With rSCAN, we obtain for BaSrAl2F10 [#5] (remark: doubtful: it includes the strain energy of another functional's geometry) an enthalpy of formation of -4.03 eV atom⁻¹. With HSE, we obtain for Sc5Co4Si [#123] (remark: without LO-TO splitting) a maximum zone-center phonon frequency (no LO-TO splitting) of 319 1/cm.